Calculated properties

Crystal & Case & Theory & Remark & Effective activation energy of defect diffusion, charge state +1, 100 to 400 °C [eV] & log10 of the pre-exponential factor of the diffusion coefficient in cm²/s, q = +1, from 100 to 400 °C \\
\hline
interstitial H in a-InGaZnO$_{4}$ cooled at a rate of 270 K ps⁻¹ & 168-atom sample no. 6 & HSE06 + transition-state theory with r2SCAN prefactors & a learned potential made the glass; the activation energy is too high, to judge by measurements & 1.29 & -2.0 \\